DFT results

We ran scalar-relativistic r2SCAN on an isolated neutral Sr–Xe atom pair (lowest electronic state found, the interaction energy over the bare nuclei's repulsion) (remark: not checked against measurements) and found that its screening function at r = 2.4 Å is 0.000266, its screening function at r = 2.6 Å is 0.000160, its screening function at r = 2.8 Å is 9.82e-05, its screening function at r = 3 Å is 6.28e-05, its screening function at r = 3.25 Å is 3.82e-05 and its screening function at r = 3.5 Å is 2.45e-05.
When the reaction CCHC(CHC)CHC* → CCHCCHC* + CHC* on Co(0001) is calculated with r2SCAN+rVV10//rev-vdW-DF2 (remark: not checked against measurements; its magnetic state may differ from rev-vdW-DF2's), the reaction energy relative to isolated adsorbed species, without coadsorbate interactions is 0.23 eV.
When a defect pair of an Al-on-Ga substitution and a F interstitial in InGaZnO<sub>4</sub> (P2/m) (with its cations ordered, in its lowest form at each charge) is calculated with HSEsol (remark: not checked against measurements), the relaxation volume for q = -1, E<sub>F</sub> at the VBM is 3.1 Å³, the relaxation volume of the defect with charge -1, electron chemical potential at the CBM is -0.5 Å³, the change in formation energy per unit tensile biaxial strain in the (001) plane for charge state -1 with the Fermi level at the valence band maximum is -206 meV/% and the slope of defect formation energy vs. tensile strain, uniaxial stress along [100], charge -1, Fermi level at the valence band edge is -32 meV/%.
We ran r2SCAN+rVV10 on CF<sub>2</sub> on θ = 0.25 ML O (fcc hollows, 2×2) on Ir(111) (coverage 0.98 per nm², intact) (remark: at best metastable, as a reacted form is lower in r2SCAN+rVV10) and found that its net atoms-in-molecules (Bader) charge on the adsorbate is -0.03 e and its ΔΦ is -0.21 eV.
When SiCl<sub>3</sub>F(ads) on NiSi(111) with Ni/Si termination is calculated with detailed balance with unit sticking on r2SCAN+rVV10//rev-vdW-DF2 (remark: the same calculation in rev-vdW-DF2 missed its lab check on binding energies), the desorption rate constant at 200 °C, log10(k/s⁻¹) is 12.3, the desorption rate constant at 300 °C, log10(k/s⁻¹) is 12.8 and the desorption rate constant at 400 °C, log10(k/s⁻¹) is 13.2.
When the anatase phase of TiO<sub>2</sub> ((001) film at +2% biaxial strain, space group I41/amd) is calculated with LDA (remark: not checked against measurements), the strain energy with respect to the stress-free structure is 25.6 meV per formula unit and the mean of the two in-plane principal stresses (tension taken as positive) is 6.2 GPa.
We ran optB88-vdW//r2SCAN+rVV10 on the reaction O-H* + HfCp(NMe2)3 → O-Hf(C5H5)(NMe2)2* + HNMe2 (HfCp(NMe2)3 = (cyclopentadienyl)tris(dimethylamido)hafnium) at a full inhibitor layer of ethanethiol (bound by EtSH + OH* → C2H5S* + H2O; 3.3 per nm²) on amorphous HfO2 with 6.7 OH per nm² (1.19 nm² cell) (remark: not checked against measurements; a surface atom is drawn up, over an unknown barrier; one patch of a glass that a learned potential made) and found that its energy change of reaction from isolated reactants to adsorbed products is -1.37 eV and its ΔE, separated reactants → separated products is -1.11 eV.
We ran r2SCAN + harmonic transition-state theory on C interstitial migration in TiAl (P4/mmm) (in the slowest direction, along [001]) (remark: not checked against measurements; run without spin, though r2SCAN would give the crystal moments; reaching this path from the most stable site may cost more) and found that its log10 of the diffusion coefficient in m²/s at 100 °C is -41.3, its log10 of the diffusion coefficient in m²/s at 400 °C is -25.2, its log10 of the diffusion coefficient in m²/s at 800 °C is -17.7, its diffusion E<sub>a</sub> (local Arrhenius slope, 400 °C) is 2.69 eV and its log₁₀[D₀/(m² s⁻¹)] at 400 °C is -5.1.
When the reaction N-H* + SiMe3(NMe2) → N-SiMe3* + HNMe2 (first ligand exchange) on α-cristobalite SiO<sub>2</sub>(101) with 4.9 × 10¹⁴ NH<sub>2</sub> groups per cm² (1.63 nm² cell) is calculated with rev-vdW-DF2//r2SCAN+rVV10 (remark: not checked against measurements; the surface is metastable, as it has a lower form), the adsorption energy prior to reaction, negative for binding is -0.58 eV, the energy of reaction between isolated reactants and isolated products is -0.39 eV, the reaction energy to the adsorbed product state, referenced to the separated reactants, before desorption is -0.74 eV and the desorption energy of the volatile product is 0.35 eV.
When W<sub>5</sub>Si<sub>3</sub> (I4/mcm) (0.2 at.% excess W) is calculated with RPBE + dilute-defect thermodynamics (remark: the same calculation in r2SCAN missed its lab check on diffusion in compounds; a lower path may exist), the Q<sub>eff</sub>(V_Si, ⟂ c, 300 °C) = E<sub>f</sub> + E<sub>m</sub> is 5.69 eV, the apparent basal-plane diffusion activation energy at 300 °C, Si antisite–vacancy complex mechanism, formation plus migration is 6.52 eV, the apparent basal-plane diffusion activation energy at 300 °C, W antisite–vacancy complex mechanism, formation plus migration is 5.23 eV and the Q<sub>eff</sub> (E<sub>f</sub> + E<sub>m</sub>) for diffusion via W interstitials, ⊥ c, 300 °C is 6.54 eV.
When a H-on-F substitution in rutile MgF<sub>2</sub> (P4<sub>2</sub>/mnm) is calculated with DD-RSH-CAM (remark: the host's gap may be too wide), the (2+/0) thermodynamic transition level above the valence band edge is 7.54 eV and the (2+/0) thermodynamic transition level below the conduction band edge is 6.66 eV.
When the fcc Cu Σ11 (113)[1-10] symmetric tilt GB with W at the boundary (substituting for Cu, 4.72 solute atoms per nm²) is calculated with r2SCAN + Landauer transport (remark: this method missed its lab check on pure metals' clean boundaries; may not be converged), the excess specific resistance relative to the clean boundary is 1.13 fΩ m², the area-specific resistance is 1.20 fΩ m², the mean electron reflection probability is 57.6 % and the area-normalized Landauer conductance is 0.4816 ×10¹⁵ S/m².
When a Zn atom (bonded to 5 O; 3.94 Å from the defect) at interstitial H (charge -1; as H on metal; nearest metals Ga at 1.5 Å, Ga at 2.3 Å, Zn at 2.5 Å, Zn at 3.0 Å and Ga at 3.1 Å) in amorphous 1:1:4 indium-gallium-zinc oxide is calculated with r2SCAN (remark: not checked against measurements; a learned potential made the glass; usually not the lowest form at this charge; without the cell's charged background, about 0.2 eV higher per unit of positive charge; with the core hole its sign may differ), the initial-state Zn 1s binding energy relative to the average for zinc in the defect-free film is 0.13 eV and the initial-state Zn 1s core-level shift (CLS) from the same atom's binding energy in the pristine structure is 0.03 eV.
When interstitial N at the (113) twin boundary in C54 TiSi<sub>2</sub> (one solute atom per 0.72 nm², with a the shortest axis and c the longest) is calculated with PBEsol (remark: not checked against measurements; the fracture surfaces are metastable), the change in ideal work of separation per segregant atom, Rice-Wang thermodynamic model, segregant at its most favourable site on either fracture surface (negative if embrittling) is -0.38 eV.
We ran HSE06 on r2SCAN+rVV10 geometries on AbA BcB-stacked Janus bilayer MoSSe (Se-Mo-S/S-Mo-Se) (sites lettered from the bottom, anions in capitals, in an applied vertical field D/ε0, positive upward, atoms held fixed, steps are vacuum above minus below, without the applied field's own drop) (remark: not checked against measurements) and found that its electrostatic potential step at D/ε<sub>0</sub> = -2 V/nm is -2179.9 mV, its electrostatic potential step at D/ε<sub>0</sub> = 0 V/nm is -60.6 mV and its electrostatic potential step at D/ε<sub>0</sub> = 2 V/nm is 2058.4 mV.
When adsorbed Ti(CH<sub>3</sub>) on the silicon-terminated (210) surface of TiSi (indexed with b < c < a) is calculated with r2SCAN+rVV10//rev-vdW-DF2 (remark: the same calculation in rev-vdW-DF2 missed its lab check), the formation energy with Ti(s), CH<sub>4</sub>(g) and H<sub>2</sub>(g) as reference states is 0.72 eV.
We ran r2SCAN+rVV10 on ClF<sub>3</sub> adsorbed on the clean Si-Co-Si-terminated CoSi<sub>2</sub>(111) surface (coverage 0.91 per nm², reacted: split into Cl (on Si) and 3 × F (on Si), 3 Cl-F bonds opened) (remark: distant slab atoms move, so it may depend on the cell's size) and found that its nonlocal dispersion contribution to the adsorption energy is -0.39 eV.
We ran RPBE//rev-vdW-DF2 on Ru(10-15) with adsorbed CH<sub>3</sub>C(CH)C(CH<sub>2</sub>)CH<sub>2</sub> (remark: the same calculation in rev-vdW-DF2 missed its lab check) and found that its formation energy with CH<sub>4</sub>(g) and H<sub>2</sub>(g) as reference states is 5.86 eV.
When MoCl5 adsorbed on a full inhibitor layer of bis(dimethylamino)dimethylsilane (bound by SiMe2(NMe2)2 + H* → SiC4H12N* + C2H7N; 1.9 per nm²) on OH-terminated disordered RuO<sub>2</sub> layer on Ru(0001) at 3.8 OH/nm², modelling native ruthenium oxide (1.57 nm² cell, gas at 10 Pa) is calculated with transition-state theory on rev-vdW-DF2//r2SCAN+rVV10 (remark: not checked against measurements; its electronic state is in doubt; one patch of a glass that a learned potential made; the adsorbed precursor is ionized, so this holds only at about one per cell; with estimated vibrations), the log10 θ<sub>eq</sub> of the intact molecule at 400 °C, neglecting reactions is -7.8.
We ran r2SCAN on a Zn interstitial in CuAu-ordered Ga<sub>0.5</sub>Al<sub>0.5</sub>As (P-4m2) (an ordered alloy) and found that its Q<sub>Bader</sub>(Zn), q = +2 is 0.62 e, its Q<sub>Bader</sub>(Zn), q = +1 is 0.36 e and its Q<sub>Bader</sub>(Zn), q = 0 is -0.08 e.
When the gas-phase dissociative ionization e⁻ + SnCp(OH) → Sn(OH)⁺ + Cp + 2 e⁻ is calculated with B2GP-PLYP-D3(BJ)//ωB97X-D3(BJ) (remark: not checked against measurements), the thermodynamic threshold (T = 0 K) is 9.48 eV.
When YNiGe (Pnma) (r2SCAN structure, axes b < a < c) is calculated with r2SCAN with spin–orbit coupling, the G/A (ballistic) across (001) is 0.368 ×10¹⁵ S/m², the G/A (ballistic) across (100) is 0.401 ×10¹⁵ S/m², the G/A (ballistic) across (010) is 0.589 ×10¹⁵ S/m², the G/A (ballistic) across (110) is 0.542 ×10¹⁵ S/m², the G/A (ballistic) across (101) is 0.392 ×10¹⁵ S/m² and the G/A (ballistic) across (011) is 0.551 ×10¹⁵ S/m².
We ran RPBE//rev-vdW-DF2 on the bond scission of adsorbed SiHCl that gives SiCl* and H* on rhodium (111) (remark: the saddle is mainly another motion than the bond's breaking) and found that its forward activation barrier from the adsorbed reactant is 0.03 eV.
We ran optB88-vdW//rev-vdW-DF2 on Mo(111) with adsorbed Si<sub>2</sub>H<sub>6</sub> (remark: the same calculation in rev-vdW-DF2 missed its lab check; some starts fell apart, so it may be short-lived) and found that its ΔE<sub>ads</sub> (negative for stable adsorption) is -1.88 eV and its formation energy with SiH<sub>4</sub>(g) and H<sub>2</sub>(g) as reference states is -1.75 eV.